First-principles data

We ran hybrid DFT (HSE06) on La on Zr's site next to La on Zr's site in ZrSiO4 (space group I41/amd) (charge +2, spin 2, about C2 symmetry, nucleus: O with 1 Si at 1.65 Å and 2 Zr at 2.20 to 2.30 Å, 2.3 Å from the atom with the most spin, mean of 2 alike) (remark: the defect's images may have set the spin's place) and found that its ¹⁷O A-tensor eigenvalue of smallest magnitude is 0.31 MHz, its ¹⁷O HFC principal value Aii (second largest in magnitude) is 0.58 MHz, its principal component of A(¹⁷O) with the largest absolute value is -35.1 MHz and its A_iso^core(¹⁷O) is 10.1 MHz.

We ran hybrid DFT (HSE06) on the complex formed by a Cl dopant on an O site and a Zn dopant on an Al site (Cl_O–Zn_Al) in alpha-aluminum(III) oxide (space group R-3c) (charge +1, spin 1/2, about C1 symmetry, nucleus: Zn with 3 O at 1.84 to 1.90 Å and 1 Cl at 2.41 Å, part of the defect, 2.77 Å from the atom with the most spin) (remark: the isotropic part lacks core polarization) and found that its ⁶⁷Zn Fermi contact parameter a is -2.94 MHz and its ⁶⁷Zn anisotropic hyperfine constant b (A∥ = a + 2b) is 0.59 MHz.

When a surface Ti atom (bonded to 4 O, and to O of the adsorbate; 1.5 Å below the adsorbate-free surface's top heavy atom) beside the adsorbed product of the step OH* + MeOH → OMe* + H2O on OH-terminated anatase TiO2(001) (4.7 terminal OH nm⁻²) (surface concentration Γ = 0.78 nm⁻²) is calculated with HSE06 ΔSCF on r2SCAN+rVV10 geometries (remark: the real surface's full reconstruction is left out; the product may have lower forms; less sure for a transition metal in a compound), the ΔBE(Ti 2p3/2) vs. the substrate peak is -0.43 eV.

We ran RPBE//rev-vdW-DF2 on *CH3CH2OH → *CH2CH2OH + *H on CO*-precovered Mo(110), 10.7 CO* nm⁻² (surface cell area 1.12 nm²) (remark: not checked against measurements) and found that its reaction energy relative to isolated adsorbed species, without coadsorbate interactions is 0.89 eV.

We ran DD-RSH-CAM on an Y dopant on a Ti site (Y_Ti) in rhombohedral barium metatitanate (remark: this method missed its lab check) and found that its most positive stable charge is 1 e and its q_min (lowest stable charge state) is -1 e.

We ran PBEsol on HSE06 geometries on the complex formed by a F dopant on an O site and a P dopant on a Si site (F_O–P_Si) in hafnon (hafnium(IV) silicate) (charge -1, spin 1/2, about C1 symmetry, nucleus: O with 1 P at 1.78 Å and 2 Hf at 2.04 to 2.08 Å, 1.78 Å from the atom with the most spin) (remark: this charge is never the stable one; the sign means little, as η is near 1) and found that its ¹⁷O NQCC is -2.82 MHz.

When a Re dopant on a Ga site (Re_Ga) in gallium(III) antimonide is calculated with r2SCAN+rVV10, the QTAIM charge of the Re atom with the defect in the 0 charge state is -0.04 e and the QTAIM charge of the Re atom with the defect in the -1 charge state is -0.13 e.

We ran HSE06 ΔSCF on r2SCAN+rVV10 geometries on a C atom (bonded to H and 2 C) of intact adsorbed RuCp2 on clean β-Si3N4(0001) slab (surface concentration Γ = 0.67 nm⁻²) (remark: its lab check passed, but had no case like this; the surface is metastable, as it has a lower form; partly dissociated, with a bond stretched by over 18%; less sure, as electrons probably drifted into a level that the hole pulls down) and found that its C 1s core ionization energy (relative to the vacuum level of the surface with no adsorbate, calibrated using one experimental peak) is 290.16 eV.